Computed values

| Formula | Space group | System | Theory | Remark | Specific surface energy [J/m²] | measured |
|---|---|---|---|---|---|---|
| Fe3CoNi2 | Pmmm | (110) surface, 4.1 Å film | PET-OMat-S (machine-learned potential) | - | 2.1 | - |
| rhombohedral CoPt | No. 166 | (11-20) facet, 8.0 Å slab | LDA | - | 2.6 | - |
| monoclinic C5Hf6 | No. 12 | (110) facet, 14.0 Å slab | PBEsol | - | 3.0 | - |
| cubic Co | No. 225 | (001) facet, 12.3 Å slab | PBE | - | 2.5 | Co (Fm-3m): mean surface energy 1.95 J/m² (solid at melting point) |
| orthorhombic Co2FeP2W | No. 31 | (100) facet, 5.4 Å slab | MACE-MPA-0 (machine-learned potential) | - | 2.1 | - |
| rhombohedral C4Nb3Zr | No. 166 | (11-20) facet, 6.4 Å slab | PET-OMAD-S (machine-learned potential) | - | 3.3 | - |
| tetragonal Al4NiZn | No. 97 | (100) facet, 12.1 Å slab | r2SCAN | doubtful: it includes the strain energy of another functional's geometry | 1.2 | - |
| galena (PbS) | Fm-3m | (110) surface, 10.6 Å film | PET-MAD-S 1.6 (machine-learned potential) | - | 0.5 | - |